Calculated properties

Calculations on the (10-11) surface of Al (space group R-3m) (5.8 Å film) with PET-OMat-S (machine-learned potential) yield a surface formation energy of 0.70 J/m2. In experiments on Al (Fm-3m), the mean surface energy is 0.98 J/m² (crystal-vapor).
With SevenNet-l3i5 (machine-learned potential), we obtain for the (010) surface of ordered ZnS0.25Se0.25Te0.5 (space group Cm, #8) (10.4 Å thick film) a surface formation energy of 0.25 J/m2.